DFT results

CuAlOSe (space group P4/nmm, no. 129)
functional: rev-vdW-DF2
formation energy from the elements: -1.22 eV per atom

Hf3Zr3PtLi (space group R3, no. 146)
functional: PET-OMat-S (machine-learned potential)
formation energy from the elements: -0.12 eV per atom

MnRhCoAl (space group P-42m, no. 111)
functional: DFT (r2SCAN)
formation energy from the elements: -0.57 eV per atom

Ca2AuZn2 (space group Immm, no. 71)
functional: MS-B86bl
remark: doubtful: it includes the strain energy of another functional's geometry
formation energy from the elements: -0.45 eV per atom